Within TASK, Sn$_{2}$Cd$_{6}$S$_{7}$Se [P3m1] is found to have an average electron effective mass of 0.99 mₑ. Within HSE06+D3(BJ), Ge$_{6}$H$_{16}$O$_{4}$P$_{2}$ [P-1] (remark: doubtful) is found to have an average electron effective mass of 0.61 mₑ. Within TASK, cinnabar-type mercuric oxide is found to have an average electron effective mass of 1.13 mₑ. Within HSE06+D3, C$_{14}$H$_{10}$N$_{4}$O$_{4}$ [P-1] (at p = 1 GPa) is found to have an average electron effective mass of 3.46 mₑ. potassium tantalum niobium oxide (K$_{2}$TaNbO$_{6}$) [Cm] (ε_[001] = -1%, uniaxial) was studied in PBEsol, where its average electron effective mass equals 0.44 mₑ. RbLiCuAs [P21/m] (+3% biaxial strain in the (001) plane, other dimensions held) was studied in TASK, where its average electron effective mass equals 0.35 mₑ. LiLuNiPb [F-43m] (+0.5% biaxial strain in the (001) plane) was studied in rev-vdW-DF2 (remark: doubtful: the gap is so narrow that the bands may be inverted), where its average electron effective mass equals 0.65 mₑ. tetragonal perovskite strontium hafnate (ε_[110] = +0.75%, uniaxial) was studied in SCAN+rVV10, where its average electron effective mass equals 0.60 mₑ. lead zinc oxide (PbZn$_{2}$O$_{3}$) [Immm] was studied in HLE16, where its average electron effective mass equals 0.88 mₑ. Within MN12-L, rocksaline MgWN$_{2}$ (ε$_{biax}$ = +2% in the (0001) plane) is found to have an average electron effective mass of 0.45 mₑ. Measurements on unstrained C (diamond, Fd-3m) find an electron mass of 0.386 m_e (single crystal, conductivity, time-resolved cyclotron resonance). C [C2/m] (+0.5% uniaxial strain along [100]) was studied in vdW-DF2, where its average electron effective mass equals 0.47 mₑ. Within PBEsol+D3(BJ), cubic perovskite rubidium calcium hydride (under biaxial strain of +2.4% in the (001) plane, other dimensions fixed) (remark: doubtful) is found to have an average electron effective mass of 0.46 mₑ. Within LAK, delafossite CuAlO2 [R-3m] (+2% uniaxial strain along [0001]) is found to have an average electron effective mass of 0.68 mₑ. Within HSE06+D3(BJ), C7H5IO2 [P21] (at 4.5 GPa) (remark: doubtful) is found to have an average electron effective mass of 1.69 mₑ. Within rev-vdW-DF2, TeAsI [C2/m] is found to have an average electron effective mass of 0.20 mₑ. Within SG4, potassium barium bismuth oxide (KBa$_{2}$BiO$_{5}$) [Immm] (ε$_{biax}$ = -1.5% in the (010) plane) is found to have an average electron effective mass of 0.75 mₑ.